With QSGW with the vertex, we obtain for C2F4 in P21/c a minimum vertical gap E_g,dir at the vertex-corrected QSGW level of 9.90 eV and a fundamental gap from vertex-corrected quasiparticle self-consistent GW of 9.90 eV.